Simulation summary

At the SevenNet-0 (machine-learned potential) level, CsSrCaO6I (R3) shows a formation energy per atom of -1.75 eV atom⁻¹.

According to DFT-LDA, C2F3Sc4 (P-3m1, no. 164) (remark: doubtful: it includes the strain energy of another functional's geometry) has a formation energy per atom of -2.26 eV atom⁻¹.

According to r2SCAN meta-GGA, AuPd6Zn2 (Fmmm, no. 69) has a formation energy per atom of -0.32 eV atom⁻¹.

According to optB88-vdW, La2Ir2Al3 (C2/m) has a formation energy per atom of -0.80 eV atom⁻¹.

At the r²SCAN+D3(BJ)-ATM+SOC level, AuGaS2 (Cc, no. 9) (remark: doubtful: it includes the strain energy of another functional's geometry) shows a formation energy per atom of -0.55 eV atom⁻¹.

According to DFT (PBEsol), ordered Cd0.2Hg0.8Se0.2S0.2Te0.6 (Pm, no. 6) has a formation energy per atom of -0.18 eV atom⁻¹.

At the rVV10 level, Sb2SSeTe (C2/m) shows a formation energy per atom of -0.26 eV atom⁻¹.

At the mBEEF level, ordered AlSb0.375P0.625 (C2, no. 5) (remark: doubtful: it includes the strain energy of another functional's geometry) shows a formation energy per atom of -0.45 eV atom⁻¹.